First-principles data

the reaction NH3* + O* → NH2* + OH* on Mo/Si-terminated tetragonal MoSi2(110) by r2SCAN+rVV10//rev-vdW-DF2 (remark: the same calculation in rev-vdW-DF2 missed its lab check) -> activation barrier with respect to the separately adsorbed reactants 1.05 eV
reaction Ru(C6H6)(chd)* + O* → Ru(cyclo[CCHCHCHCHCH])(chd)* + OH* on Ru(0001) precovered with 7.5 O per nm², 1.59 nm² cell, chd: 1,3-cyclohexadiene by r2SCAN+rVV10//rev-vdW-DF2 (remark: the same calculation in rev-vdW-DF2 missed its lab check on clean surfaces' barriers; a lower path, on which other bonds change too, may exist) -> activation barrier with respect to the separately adsorbed reactants 1.73 eV
the reaction Rh(hfac)(CO)2* + O* → Rh(CF3C(O)CC(CF3)O)(CO)2* + OH* on Rh(211) precovered with 5.6 O per nm², 1.78 nm² cell, hfac: hexafluoroacetylacetonate by r2SCAN+rVV10//rev-vdW-DF2 (remark: the same calculation in rev-vdW-DF2 missed its lab check on clean surfaces' barriers; the layer rearranges into a higher form than its reference, and a lower one may exist; the slab's lower magnetic state isn't used) -> activation barrier with respect to the separately adsorbed reactants 1.93 eV
reaction Pt(CH3)2(cod)* + H* → Pt(CH3)(cod)* + CH4* on Pt(111), cod: 1,5-cyclooctadiene by r2SCAN+rVV10//rev-vdW-DF2 (remark: the same calculation in rev-vdW-DF2 missed its lab check) -> activation barrier with respect to the separately adsorbed reactants 0.91 eV